First-principles data

C_O with added H near the a-Al₂O₃/a-InGaZnO₄ interface, 6.9 Å into the amorphous InGaZnO4 from interface 1 by TASK (remark: one site in one model; shallow levels aren't counted; the passivant doesn't stay bonded at the defect; includes a wider rearrangement of the stack; its depth differs with its charge) => stable charge across the gap of amorphous InGaZnO4 7 e
Ti on Ga's site with added H near the interface of amorphous HfO2 on amorphous InGaZnO4, 2.9 Å into the amorphous InGaZnO4 from interface 1 by HISS (remark: one site in one model; shallow levels aren't counted) => stable charge across the gap of amorphous InGaZnO4 2 e